First-principles data

Q: What does r2SCAN+rVV10 give for the ligand transfer O* + SF4 → O-SF3* + F*, which hands F to a top La atom (originally bonded to 6 O) on bare hexagonal La2O3(0001) (1.20 nm² cell) (remark: not checked against measurements)?
A: The reactant adsorption energy before reaction (negative means binding) is -1.49 eV, the reaction energy ΔEr from the isolated reactants to the product is -1.88 eV and the reaction energy from the separated reactants to the product, at the best site found is -2.95 eV.

Task: estimate the HSE result for Sr_Hf-Ta_Hf in o-HfO2 (space group Pca21) (charge -2, spin 1/2, about C1 symmetry, nucleus: Sr with 8 O at 2.27 to 3.05 Å, part of the defect, 3.7 Å from the atom with the most spin) (remark: the electron may be partly the host's own).
Answer: atomic spin population (Voronoi partitioning) 0.000 electrons

Task: estimate the r2SCAN+rVV10 on rescaled rev-vdW-DF2 geometries result for atomic O on the Si/Ti-terminated C54-TiSi2(131) surface (axes a < b < c, 1.4 O atoms/nm², most stable site) (remark: the same calculation in rev-vdW-DF2 missed its lab check on pure metals).
Answer: O adsorption energy E_ads referenced to gas-phase H2O minus H2 (negative values are exothermic) -2.03 eV

Task: estimate the GGA-PBEsol result for Zr diffusion along the coincidence interface of Cu(111) with N-terminated TiN(111) (matched at 4:3 surface cells, rotated by 30°, TiN strained by -2.4% and -2.4%) (remark: the same calculation in r2SCAN missed its lab check; an idealized interface; may depend on the cell's width).
Answer: E(Zr interstitial or interstitialcy) − E(most stable Zr state there) 2.61 eV

Task: estimate the r²SCAN result for FeAl intermetallic (space group Pm-3m) (in tension along [111], other stresses relaxed) (remark: a lower, probably false magnetic state was set aside; run without spin, though a magnetic state lies lower at the highest stress).
Answer: lateral strain normal to both the tensile axis and [1-10] at 1% elongation -0.2 %, lateral strain normal to both the tensile axis and [1-10] at 2.5% elongation -0.5 %, lateral strain normal to both the tensile axis and [1-10] at 5% elongation -0.9 %, lateral strain normal to both the tensile axis and [1-10] at 7.5% elongation -1.3 %, lateral strain normal to both the tensile axis and [1-10] at 10% elongation -1.8 % and lateral strain normal to both the tensile axis and [1-10] at 12.5% elongation -2.3 %

Task: estimate the HSE result for Si_Hf-Si_Hf in HfO4Si (space group I41/amd) (charge +3, spin 3/2, about C1 symmetry, nucleus: Si with 4 O at 1.60 to 1.71 Å, part of the defect, 7.06 Å from the atom with the most spin).
Answer: atomic spin population (Voronoi partitioning) 0.000 electrons

Task: estimate the r2SCAN + T-matrix and Boltzmann transport result for the La_Si defect in 4H-CSi (space group P63mc) (4H polytype, quasi-cubic (k) Si site, neutral, 1 unpaired electron, 1e20 defects/cm³, averaged over directions) (remark: this method missed its lab check; leaves out scattering by the defect's spin or reorientation).
Answer: drop in κ_lat at T = 300 K 72 % and increase in inverse thermal conductivity at 300 K 5.9 m K/kW

Task: estimate the r²SCAN result for an O atom (bonded to 3 In; 2.63 Å from the defect) at an O vacancy holding one H (charge -1; as H on metal; the missing O was bonded to 1 In, 1 Ga and 1 Zn; nearest metals Ga at 1.5 Å, In at 1.8 Å, Zn at 2.1 Å, In at 3.6 Å and In at 3.6 Å) in a-InGaZnO (In:Ga:Zn = 2:1:1) (remark: not checked against measurements; a learned potential made the glass; it may ionize in a larger cell; metals trap two of the electrons, and in HSE06 such forms are almost never as stable as charge +1; without the cell's charged background, about 0.2 eV higher per unit of positive charge; with the core hole its sign may differ).
Answer: O 1s binding energy shift without final-state effects, relative to the O average in the defect-free film -0.44 eV and change in the atom's initial-state O 1s binding energy on introducing the defect -0.24 eV

Task: estimate the r2SCAN+rVV10 result for the band of the antisymmetric C-H stretch of CH2 bonded to two C (mixed with the C-H stretch of CH bonded to two C and Ir; 3 modes per cell) at the reacting site after the step O-H* + Ir(EtCp)(cod) → O-Ir(cod)* + EtCpH (cod = 1,5-cyclooctadiene) on alpha-cristobalite SiO2 (101) surface carrying 4.9 × 10¹⁴ single silanols/cm² (1.6 nm² cell) (remark: not checked against measurements; the product may have lower forms).
Answer: infrared band strength per cell for out-of-plane polarisation 12 km/mol

Q: What does r²SCAN give for zinc and hafnium co-doped AlN, hexagonal BN-like polymorph with planarity enforced, 16.7% and 16.7% of cation sites respectively (clamped to the wurtzite phase's (0001) plane at 0% biaxial strain, one quasi-random Al32Zn8Hf8N48 cell) (remark: the same calculation in HSE06 missed its lab check)?
A: The computed band gap (counting any defect levels) is 1.37 eV.

Q: What does RPBE//rev-vdW-DF2 give for Ru(C2H5)Cp(CO)2 adsorbed on Ru(10-15) precovered with 4.1 C2H5 per nm² (1.69 nm² cell) (remark: the same calculation in rev-vdW-DF2 missed its lab check on clean surfaces; it binds differently on the clean surface)?
A: The ΔE_ads relative to the clean surface (positive = weaker adsorption) is 1.74 eV.

Task: estimate the PBEsol on r2SCAN geometries result for the Mo_Ni defect in Ni2Al3 intermetallic (space group P-3m1) (remark: not checked against measurements).
Answer: solution energy of Mo relative to bulk Mo and bulk Ni 3.24 eV

Q: What does PBEsol ΔSCF on HSE06 geometries give for a Si atom (bonded to 1 N at 1.84 Å, 2 Si at 2.38 to 2.49 Å and 1 Ge at 2.53 Å; bonded to the added N; 1.8 Å into the Si0.75Ge0.25 from the Si0.75Ge0.25/SiO2 interface at the channel's upper face) at N on Si's site with added H (charge 0; 3.2 Å into the Si0.75Ge0.25 from the Si0.75Ge0.25/SiO2 interface at the channel's upper face) in a stack of HfO2/SiO2 on strained Si0.75Ge0.25(001) with the in-plane lattice constant of Si (remark: atoms' shifts narrowly missed their lab check; one small model of the interface; the alloy is an ordered stand-in; the frozen core made Si's shifts 12% too large in test molecules)?
A: The Si 2p binding energy shift referenced to the average in the interior of defect-free Si0.75Ge0.25 is 0.86 eV, the Si 2p core-level shift in the initial-state approximation, relative to the average for atoms inside the Si0.75Ge0.25 in the absence of the defect is 0.70 eV and the screening contribution to the Si 2p core-level shift, referenced to the average inside the Si0.75Ge0.25 without the defect is 0.16 eV.

Q: What does DD-r2SCAN give for Mg_Al-H_i in wurtzite AlN (net spin 0 μB at charge 0 and 1 μB at charge -1, in a metastable form at charge -1) (remark: one charge is never the lowest (negative U); one vibration describes it poorly; such barriers missed their lab check, and real ones can be far lower)?
A: The classical electron-capture energy barrier from the crossing of the configuration-coordinate curves, initial charge 0 is 0.31 eV.

Task: estimate the r2SCAN+rVV10 result for a parallel bilayer of GaSe-type AlSe in AbbA BccB stacking (sites lettered from the bottom, anions in capitals) (remark: not checked against measurements).
Answer: potential step ΔV (upper minus lower vacuum) 2.0 mV, change in average atomic-site electrostatic potential from the bottom layer to the top layer 0.8 mV and interlayer electron transfer (bottom to top) 0.15 ×10¹² cm⁻²

Q: What does LAK with a full core hole on r2SCAN geometries give for an O atom (neighbours Zn at 1.95 Å (which has 4 O), Ga at 1.96 Å (3 O), Zn at 1.98 Å (4 O), In at 2.21 Å (5 O); 3.21 Å from the defect) at an O vacancy (charge 0; the missing O was bonded to 1 Ga and 2 Zn; nearest metals Zn at 1.3 Å, Ga at 1.6 Å, Ga at 2.8 Å, Zn at 2.9 Å and Zn at 3.4 Å) in a-InGaZnO (In:Ga:Zn = 1:3:6) (1 eV broadening, energy scale calibrated to ZnO's measured peak) (remark: not checked against measurements; a learned potential made the glass)?
A: The cross section at the 1st of 2 maxima in the O K-edge NEXAFS spectrum is 1.02 Mb and the O K-edge XAS intensity at the top of peak 2 of 2 (as a cross section) is 0.98 Mb.

Task: estimate the DD-PBE0 on HSE06 geometries result for the Hg_Si defect in zinc-blende Si0.5Ge0.5 (space group F-43m) (an ordered alloy, charge +1, spin 3/2, about Td symmetry, nucleus: Si with 4 Ge at 2.38 to 2.40 Å, 3.96 Å from the atom with the most spin, mean of 12 alike) (remark: the ground state is unsure; probably depends on the cell's size; sensitive to the k-mesh; the isotropic part lacks core polarization).
Answer: ²⁹Si isotropic hf coupling (Axx + Ayy + Azz)/3 0.13 MHz and axial spin-dipolar term b of the ²⁹Si A-tensor (A∥ = a_iso + 2b) -1.14 MHz

Q: What does LAK on r2SCAN geometries give for an In atom (with a share of the trapped electrons; neighbours O at 2.13, 2.20, 2.23, 2.23 and 2.42 Å; nearest metal Ga at 3.07 Å; 1.98 Å from the defect) at an O vacancy (charge 0; the missing O was bonded to 3 In and 1 Ga; nearest metals Ga at 1.6 Å, In at 2.0 Å, In at 2.6 Å, In at 2.6 Å and In at 3.6 Å) in amorphous In-Ga-Zn oxide (In:Ga:Zn = 3:2:1) (remark: such values missed their lab check, which had only other elements; a learned potential made the glass)?
A: The ¹¹⁵In quadrupole coupling C_Q (eQV_zz/h) is 151 MHz and the electric-field-gradient (EFG) asymmetry η is 0.02.

Task: estimate the r2SCAN-D4/SMD//B3LYP-D4 with 12 explicit outer waters result for the reaction [La(C2HO4)(H2O)7]²⁺ ⇌ [La(C2O4)(H2O)6]⁺ + H2O + H⁺ in aqueous solution (ligand, in any protonation state: oxalate) (remark: the same calculation in ωB97M-V/SMD missed its lab check; the method's mean absolute error on like measurements is 2.6 log units).
Answer: ionisation constant pKa at 25 °C -1.4

Q: What does r2SCAN+rVV10 give for Ti(OiPr)4 adsorbed on chlorinated rutile TiO2(110), with 2.6 terminal Cl and 2.6 bridging Cl per nm² (coverage 0.44 per nm², intact) (remark: not checked against measurements; partly dissociated, with a bond stretched by over 18%; depends on the slab's thickness; a bond of the surface opens)?
A: The E_ads (negative for stable adsorption) is -1.73 eV.

Task: estimate the r2SCAN with HSE06 band edges result for the Ag_i defect in ordered Mg0.5Zn0.5O (space group Pmc21) (an ordered alloy, in the growth that favours it most, with chemical potentials relative to the elements of 0 eV for Ag) (remark: a lower state may be missing; the defect may not keep this charge in a larger cell; an unsure finite-size correction; not checked against measurements).
Answer: defect formation energy ΔHD,q (q = +3, EF = EV) 1.02 eV

Q: What does DFT-LDA give for monoclinic ZrO2 (P21/c) alloyed with Ge and Ti at 6.25% and 6.25% of the metal sites, respectively (stress-free, one quasi-random Zr28Ge2Ti2O64 cell) (remark: not checked against measurements)?
A: The average ion-clamped dielectric constant ε∞ is 5.40.

Task: estimate the HSE06 ΔSCF on r2SCAN+rVV10 geometries result for a C atom (in C4F5; bonded to F and 2 C, and to O of the surface) of reacted hexafluorobutadiene (split into F (on Ga) and C4F5 (on Ga and O)) on clean β-Ga2O3(010) slab (coverage 0.73 per nm²) (remark: not checked against measurements; the surface is metastable, as it has a lower form; other products may be lower).
Answer: C 1s binding energy shift with respect to C bonded to 2 C and F in the free C4F6 molecule 0.11 eV

Q: What does r2SCAN+rVV10 give for an O vacancy near the interface of SiO2 on the polar faces of 4H-SiC (5.6 Å into the amorphous SiO2 from interface 2, the C face, (000-1), of 4H-SiC against SiO2, total charge 0, reaction: Si-Si + H2O → Si-OH + H-Si) (remark: one path at one site in one model; an end point may not be fully relaxed; not checked against measurements)?
A: The forward barrier height is 1.88 eV, the reverse reaction barrier is 3.18 eV and the energy change of the reaction (products minus reactants) is -1.30 eV.